rev-vdW-DF2 predicts that acetic acid adsorbed on bare TiN(111), ending in Ti (coverage 1.08 per nm², intact) (remark: the program warned about an electronic state; may include a change of the slab's magnetic state; at best metastable, as a reacted form is lower in r2SCAN+rVV10) has a shortest bond from adsorbate C to surface Ti of 2.15 Å.
rev-vdW-DF2 gives CH3 adsorbed on Si/Ti-terminated Ti5Si3(0001) (remark: the program warned about an electronic state) a shortest C–Ti bond length between adsorbate and surface of 2.35 Å and a C-H bond length of the adsorbed species of 1.13 Å.
r²SCAN+rVV10 gives thiophene adsorbed on bare C54-TiSi2(001) (molecular adsorption, coverage 0.64 nm⁻²) (remark: the thin slab distorts; the surface is metastable, as it has a lower form) a shortest bond from adsorbate C to surface Ti of 2.66 Å, a shortest bond from adsorbate S to surface Ti of 2.65 Å, a shortest bond from adsorbate C to surface Si of 1.95 Å, a largest change in S–C bond distance upon adsorption of 0.133 Å, a largest C-C bond length change, adsorbed minus free molecule of 0.125 Å and a largest change in C–H bond distance upon adsorption of 0.014 Å.
r²SCAN+rVV10 predicts that pyrrole adsorbed on hydroxylated anatase TiO2(001), with 4.7 terminal OH per nm² (molecular adsorption, coverage 0.78 nm⁻²) (remark: the real surface's reconstruction is left out) has a shortest bond from adsorbate C to surface Ti of 2.78 Å, a smallest H-acceptor separation among adsorbate-donated N-H···O hydrogen bonds of 2.04 Å, a largest C-C bond length change, adsorbed minus free molecule of 0.014 Å and a largest change in N–H bond distance upon adsorption of 0.011 Å.
rev-vdW-DF2 predicts that CHC adsorbed at the Al-terminated γ-TiAl(110) surface has a shortest C–Ti bond length between adsorbate and surface of 2.02 Å, a shortest C–Al bond length between adsorbate and surface of 2.05 Å, a d(C–C) in the adsorbate of 1.44 Å and a C-H bond length of the adsorbed species of 1.10 Å.
r²SCAN+rVV10 predicts that 4-hydroxypent-3-en-2-one adsorbed on the bare Ti(0001) surface (molecular adsorption, coverage 0.84 nm⁻²) (remark: the slab's magnetism is unchecked; the slab's magnetism is probably much exaggerated; at best metastable, as a reacted form is lower in r2SCAN+rVV10) has a shortest bond from adsorbate C to surface Ti of 2.19 Å, a shortest bond from adsorbate O to surface Ti of 2.01 Å, a shortest bond from adsorbate H to surface Ti of 2.18 Å, a largest change in C–O bond distance upon adsorption of 0.217 Å, a largest C-C bond length change, adsorbed minus free molecule of 0.165 Å and a largest change in O–H bond distance upon adsorption of -0.068 Å.